Relaxed structures from a DFT study of C on O's site next to Zn on Ga's site in Ga2O3 (C2/m); at a 3-fold site of O and a 4-fold site of Ga

They can include metastable forms, forms that only their symmetry keeps from distorting, and reference structures, such as a clean host or a free molecule. Many lattices were held, and may come from another functional. Learned potentials proposed many of the starting structures, and made any amorphous part.

A supercell with the defect (1 C, 31 Ga, 47 O and 1 Zn atoms, net moment 1 μB), relaxed in r2SCAN:
80
Lattice="-7.5171 -1.5199 5.6388 -6.1283 7.5996 -0.0022 -4.7395 -7.5996 -5.6432" pbc="T T T"
O -8.833 -3.036 -5.32
Ga -6.903 -6.055 -4.571
Ga -6.95 -3.019 -4.589
O -5.007 -6.075 -4.282
O -11.133 -1.513 -4.264
Ga -4.034 -4.544 -3.975
Ga -10.142 -3.035 -3.993
Ga -10.137 0.007 -3.974
O -7.357 -1.506 -3.496
O -7.287 -7.6 -3.435
O -7.292 -4.535 -3.423
O -9.726 -6.118 -2.233
O -9.705 -3.05 -2.212
O -3.49 -1.53 -2.206
O -9.717 0.008 -2.194
O -9.666 3.033 -2.216
Ga -6.805 -4.493 -1.651
Ga -12.935 -3.051 -1.655
Zn -6.878 -1.486 -1.678
Ga -12.963 0.012 -1.659
Ga -6.877 1.457 -1.625
O -11.94 -4.571 -1.376
O -5.774 -3.029 -1.352
O -11.985 1.541 -1.385
O -5.835 3.002 -1.411
O -11.975 -1.514 -1.342
Ga -10.068 -1.528 -1.058
Ga -10.099 1.539 -1.053
Ga -10.056 -7.609 -1.034
Ga -10.046 -4.56 -1.046
Ga -3.904 -3.053 -1.047
Ga -3.867 -0.04 -1.038
C -5.833 0.052 -0.677
O -8.176 -4.554 -0.37
O -14.302 -3.022 -0.399
O -14.3 -0.006 -0.352
O -8.127 4.522 -0.355
O -8.255 -1.504 -0.301
O -2.018 -0.002 -0.341
O -8.251 1.536 -0.341
O -10.219 -6.084 0.344
O -16.364 -1.511 0.312
O -10.251 -3.048 0.36
O -3.974 -1.639 0.408
O -10.314 0.013 0.362
O -3.991 1.631 0.4
O -10.226 3.025 0.373
O -6.19 0.009 0.76
Ga -8.352 -3.021 1.028
Ga -14.484 -1.533 1.039
Ga -8.471 -0.009 0.982
Ga -8.325 3.03 1.032
Ga -14.48 1.52 1.057
Ga -8.282 6.057 1.069
O -6.399 3.036 1.348
O -12.554 -4.556 1.367
O -6.438 -3.035 1.367
O -12.585 1.523 1.37
O -12.594 -1.535 1.49
Ga -5.347 -1.59 1.605
Ga -5.33 1.589 1.639
Ga -11.578 3.033 1.644
Ga -11.56 -3.048 1.684
Ga -11.612 0.002 1.691
O -8.702 -4.547 2.191
O -8.616 -1.481 2.209
O -14.829 -0.017 2.224
O -8.571 1.473 2.186
O -8.641 4.529 2.217
O -11.067 -0.01 3.441
O -11.071 3.03 3.409
O -11.126 6.107 3.382
Ga -8.204 -1.535 3.992
Ga -8.199 1.513 3.985
Ga -14.338 3.008 3.959
O -7.202 -0.01 4.226
O -13.345 4.538 4.253
Ga -11.434 1.519 4.59
Ga -11.438 4.551 4.566
O -9.524 1.547 5.278

A supercell with the defect (1 C, 31 Ga, 47 O and 1 Zn atoms, net moment 1 μB), relaxed in HSE06:
80
Lattice="-7.5171 -1.5199 5.6388 -6.1283 7.5996 -0.0022 -4.7395 -7.5996 -5.6432" pbc="T T T"
O -8.831 -3.032 -5.31
Ga -6.902 -6.054 -4.568
Ga -6.946 -3.02 -4.589
O -5.008 -6.075 -4.282
O -11.133 -1.511 -4.273
Ga -4.041 -4.546 -3.978
Ga -10.15 -3.03 -3.998
Ga -10.146 0.008 -3.978
O -7.327 -1.506 -3.503
O -7.267 -7.602 -3.434
O -7.265 -4.534 -3.42
O -9.75 -6.117 -2.234
O -9.725 -3.048 -2.218
O -3.521 -1.533 -2.214
O -9.738 0.006 -2.198
O -9.689 3.03 -2.219
Ga -12.932 -3.053 -1.656
Zn -6.879 -1.499 -1.673
Ga -12.959 0.008 -1.658
Ga -6.801 -4.502 -1.647
Ga -6.867 1.463 -1.614
O -11.943 -4.569 -1.372
O -11.99 1.534 -1.382
O -5.84 3.01 -1.404
O -5.777 -3.044 -1.34
O -11.978 -1.517 -1.348
Ga -10.072 -1.53 -1.062
Ga -3.862 -0.041 -1.052
Ga -10.102 1.537 -1.057
Ga -10.057 -7.61 -1.035
Ga -10.048 -4.557 -1.045
Ga -3.91 -3.056 -1.049
C -5.816 0.068 -0.652
O -8.181 -4.552 -0.379
O -14.305 -3.02 -0.414
O -14.303 -0.007 -0.361
O -2.025 -0.002 -0.357
O -8.132 4.518 -0.368
O -8.265 -1.498 -0.297
O -8.254 1.531 -0.347
O -16.363 -1.508 0.324
O -10.216 -6.085 0.357
O -10.248 -3.049 0.368
O -3.97 -1.651 0.417
O -10.32 0.015 0.372
O -3.983 1.649 0.416
O -10.224 3.017 0.385
O -6.166 0.011 0.756
Ga -8.349 -3.017 1.03
Ga -14.482 -1.533 1.041
Ga -8.491 -0.01 0.986
Ga -8.323 3.027 1.03
Ga -14.481 1.521 1.064
Ga -8.283 6.055 1.07
O -6.393 3.039 1.345
O -12.548 -4.557 1.361
O -6.432 -3.034 1.365
O -12.586 1.526 1.365
O -12.586 -1.535 1.466
Ga -5.342 -1.597 1.603
Ga -5.323 1.602 1.64
Ga -11.584 3.032 1.642
Ga -11.568 -3.049 1.675
Ga -11.627 0.004 1.686
O -8.68 -4.543 2.193
O -8.597 -1.478 2.213
O -14.798 -0.019 2.232
O -8.545 1.469 2.187
O -8.617 4.526 2.216
O -11.096 -0.007 3.435
O -11.097 3.031 3.407
O -11.151 6.109 3.378
Ga -8.195 -1.53 3.994
Ga -8.191 1.515 3.986
Ga -14.333 3.013 3.961
O -7.207 -0.008 4.245
O -13.35 4.542 4.258
Ga -11.436 1.52 4.591
Ga -11.442 4.55 4.565
O -9.523 1.551 5.265

A supercell with the defect (1 C, 31 Ga, 47 O and 1 Zn atoms, net moment 1 μB), relaxed in PBEsol:
80
Lattice="-7.5171 -1.5199 5.6388 -6.1283 7.5996 -0.0022 -4.7395 -7.5996 -5.6432" pbc="T T T"
O -8.833 -3.034 -5.319
Ga -6.903 -6.056 -4.571
Ga -6.949 -3.018 -4.583
O -5.007 -6.074 -4.285
O -11.134 -1.512 -4.265
Ga -4.035 -4.544 -3.974
Ga -10.145 -3.034 -3.994
Ga -10.14 0.008 -3.974
O -7.357 -1.506 -3.486
O -7.294 -7.6 -3.435
O -7.3 -4.536 -3.423
O -9.724 -6.119 -2.23
O -9.704 -3.05 -2.214
O -3.477 -1.533 -2.209
O -9.713 0.008 -2.196
O -9.659 3.032 -2.217
Ga -6.806 -4.491 -1.652
Ga -12.936 -3.051 -1.656
Zn -6.858 -1.466 -1.671
Ga -12.963 0.013 -1.66
Ga -6.865 1.451 -1.623
O -11.944 -4.571 -1.376
O -5.775 -3.027 -1.356
O -11.987 1.543 -1.389
O -5.834 3.005 -1.415
O -11.979 -1.513 -1.34
Ga -3.906 -3.054 -1.051
Ga -10.068 -1.529 -1.065
Ga -10.099 1.539 -1.058
Ga -10.057 -7.61 -1.034
Ga -10.049 -4.559 -1.046
Ga -3.877 -0.041 -1.049
C -5.835 0.043 -0.67
O -8.177 -4.553 -0.37
O -14.302 -3.022 -0.396
O -8.128 4.522 -0.355
O -8.253 -1.502 -0.304
O -14.299 -0.006 -0.35
O -2.024 -0.001 -0.343
O -8.249 1.535 -0.342
O -10.22 -6.085 0.345
O -16.365 -1.513 0.315
O -10.25 -3.047 0.358
O -3.974 -1.643 0.407
O -10.318 0.012 0.359
O -3.994 1.632 0.398
O -10.227 3.023 0.373
O -6.185 0.007 0.747
Ga -8.349 -3.02 1.028
Ga -14.483 -1.535 1.045
Ga -8.477 -0.009 0.984
Ga -8.325 3.029 1.034
Ga -14.48 1.518 1.062
Ga -8.283 6.058 1.07
O -6.398 3.036 1.347
O -12.551 -4.556 1.367
O -6.435 -3.035 1.368
O -12.584 1.524 1.368
O -12.593 -1.536 1.499
Ga -5.339 -1.595 1.61
Ga -5.324 1.595 1.643
Ga -11.578 3.033 1.645
Ga -11.558 -3.049 1.685
Ga -11.615 0.002 1.69
O -8.708 -4.547 2.19
O -8.619 -1.482 2.207
O -14.83 -0.019 2.228
O -8.574 1.473 2.187
O -8.646 4.529 2.217
O -11.06 -0.008 3.437
O -11.066 3.031 3.409
O -11.121 6.106 3.385
Ga -8.207 -1.534 3.991
Ga -8.199 1.512 3.985
Ga -14.339 3.008 3.957
O -7.204 -0.012 4.224
O -13.349 4.539 4.252
Ga -11.435 1.519 4.587
Ga -11.442 4.549 4.566
O -9.524 1.546 5.279

A supercell with the defect (1 C, 31 Ga, 47 O and 1 Zn atoms, net moment 1 μB), relaxed in RPBE:
80
Lattice="-7.5171 -1.5199 5.6388 -6.1283 7.5996 -0.0022 -4.7395 -7.5996 -5.6432" pbc="T T T"
O -8.846 -3.041 -5.338
Ga -6.907 -6.057 -4.561
Ga -6.961 -3.019 -4.577
O -5.006 -6.074 -4.286
O -11.137 -1.513 -4.243
Ga -4.03 -4.541 -3.971
Ga -10.136 -3.037 -3.991
Ga -10.127 0.007 -3.97
O -7.43 -1.508 -3.489
O -7.336 -7.6 -3.427
O -7.349 -4.536 -3.415
O -9.667 -6.12 -2.234
O -9.658 -3.052 -2.217
O -3.428 -1.527 -2.209
O -9.667 0.011 -2.198
O -9.612 3.035 -2.223
Ga -6.811 -4.479 -1.654
Ga -12.936 -3.051 -1.657
Zn -6.862 -1.45 -1.689
Ga -12.967 0.017 -1.661
Ga -6.879 1.441 -1.634
O -11.936 -4.574 -1.391
O -5.767 -3.014 -1.374
O -11.981 1.55 -1.408
O -5.826 2.991 -1.436
O -11.974 -1.511 -1.336
Ga -10.04 -4.561 -1.053
Ga -3.894 -3.051 -1.059
Ga -10.057 -1.528 -1.069
Ga -10.093 1.541 -1.062
Ga -10.048 -7.611 -1.043
Ga -3.875 -0.036 -1.047
C -5.838 0.043 -0.677
O -8.165 -4.554 -0.355
O -14.289 -3.023 -0.382
O -8.242 -1.508 -0.297
O -14.287 -0.008 -0.335
O -2.008 0.001 -0.327
O -8.242 1.539 -0.332
O -8.113 4.524 -0.34
O -10.232 -6.086 0.331
O -10.266 -3.047 0.349
O -16.379 -1.514 0.294
O -10.327 0.01 0.349
O -3.98 -1.635 0.395
O -3.999 1.623 0.385
O -10.238 3.029 0.359
O -6.199 0.008 0.753
Ga -8.361 -3.023 1.036
Ga -14.495 -1.537 1.048
Ga -8.476 -0.01 0.992
Ga -8.336 3.031 1.045
Ga -14.489 1.517 1.069
Ga -8.286 6.06 1.077
O -12.561 -4.551 1.382
O -6.444 -3.032 1.384
O -12.588 1.521 1.378
O -6.405 3.031 1.362
Ga -5.337 -1.591 1.612
O -12.614 -1.536 1.561
Ga -5.319 1.59 1.647
Ga -11.574 3.033 1.648
Ga -11.552 -3.046 1.695
Ga -11.605 0 1.698
O -8.755 -4.55 2.197
O -8.675 -1.488 2.213
O -14.89 -0.02 2.228
O -8.633 1.477 2.193
O -8.694 4.533 2.226
O -11.003 -0.009 3.434
O -11.011 3.028 3.4
O -11.066 6.105 3.378
Ga -8.214 -1.54 3.988
Ga -8.207 1.51 3.982
Ga -14.342 2.999 3.955
O -7.187 -0.015 4.164
O -13.34 4.533 4.239
Ga -11.425 1.516 4.576
Ga -11.43 4.548 4.553
O -9.511 1.545 5.295
